Calculations on Al3NP2 (Imm2, orthorhombic) (at 20 GPa) with DFT-PBEsol yield a minimum optical phonon frequency ω_min at the Γ point (imaginary modes negative) of 98.41 1/cm.
With DFT-r2SCAN, we obtain for Lu3TaO7 (C2221, orthorhombic) (with the lattice vectors of La3TaO7) a minimum optical phonon frequency ω_min at the Γ point (imaginary modes negative) of -84.61 1/cm.